| formula | space group | system | functional | calculated band gap [eV] | observed |
|---|---|---|---|---|---|
| Cu₂Rb₂STe | Amm2, orthorhombic | +3% uniaxial strain along [010] | HSE | 2.53 | - |
| gallium(II) sulfide (GaS) | Pnnm, orthorhombic | - | DD-RSH-CAM | 3.04 | GaS (β): band gap 2.5 eV (indirect) |
| CaAg₂SiSSe₃ | Cm, monoclinic | - | r²SCAN | 1.74 | - |
| V₃WO₈ | Immm, orthorhombic | - | r²SCAN | 0.00 | - |
| C6H8O4 | P1 | +2.4% biaxial strain in the (010) plane | HSE06+D3 | 4.94 | - |
| BaLuP2O8 | P-3m1 | +1% biaxial strain in the (0001) plane | HSE | 0.00 | - |
| CaSn2S3 | P-3m1 | - | r²SCAN | 0.69 | - |
| SnSb₂Se₂Te₂ | Imm2, orthorhombic | - | HSE | 0.00 | - |
| Al₅GaP₄N₂ | Cm, monoclinic | - | HSE06@PBE | 1.03 | - |
| NiPtCo₆ | C2/m, monoclinic | - | HSE | 0.00 | - |
| BiAgSrBa | F4̄3m, cubic | +2% biaxial strain in the (111) plane | DFT-LDA | 0.00 | - |
| Ga3BP4 | I-42m | at 6 GPa | HSE | 1.81 | - |
| Sn₃VHfS₁₀ | P3m1, trigonal | - | PBEsol+DMFT | 0.00 | - |
| Mo₄Hf₅ | P3̄m1, trigonal | - | r²SCAN | 0.00 | - |
| Ti5Si | R32 | at 5 GPa | MVS | 0.00 | - |
| Nb5Cu3 | P4/mmm | - | BEEF-vdW | 0.00 | - |
| Sn₃MgO₄ | I4mm, tetragonal | - | r²SCAN+D3(BJ) | 1.10 | - |
| Nb3Mo3GaGe | R3 | on the lattice of Nb3Mo3SnGe | HISS | 0.00 | - |
| HgZn₂CdS₄ | I4̄, tetragonal | on the lattice of CdZn2HgSe4 | GGA-PBEsol | 0.60 | - |
| Zn₃STe₂ | P3m1, trigonal | - | evGW0@PBEsol | 1.30 | - |
| Sn₄Co₂Pd | C2/m, monoclinic | +1.6% biaxial strain in the (100) plane | HSE | 0.00 | - |
| CoRuCuAl2 | P4mm | +5.4% shear strain between [001] and [100] | HSE | 0.00 | - |
| CoOs₄Hf₅ | P4/mmm, tetragonal | +3% biaxial strain in the (001) plane | HSE | 0.00 | - |
| Sr₃BaSeTe₃ | Amm2, orthorhombic | - | r²SCAN | 2.10 | - |
| Ni₂Co₃Mn₃ | Immm, orthorhombic | +3% biaxial strain in the (100) plane | HSE | 0.00 | - |
| TiNb3CN3 | R3m | - | rev-vdW-DF2 | 0.00 | - |
| ZnMg₄S₅ | R3m, rhombohedral | +1.5% uniaxial strain along [11-20], other dimensions held | AK13 | 4.05 | - |
| Au₂BaO₂ | I4₁/amd, tetragonal | - | GGA-PBEsol | 1.48 | - |
| ZnCdMg₃SeTe₄ | Cm, monoclinic | - | GW (G0W0 from r²SCAN) | 2.63 | - |
| LuSr₂AsO₆ | C2/m, monoclinic | on the lattice of Sr2LuSbO6 | HSEsol | 4.36 | - |
| Au5ScS4 | P-1 | - | HSE | 0.78 | - |
| Cu₅Ag₃ | P2/m, monoclinic | - | M06-SX | 0.00 | - |